NaYAs₂O₇ (No. 5)
functional: r2SCAN meta-GGA
energy of formation: -2.16 eV per atom

Ga₄In₂N₂Sb₃As (No. 1)
functional: r2SCAN meta-GGA
energy of formation: -0.16 eV per atom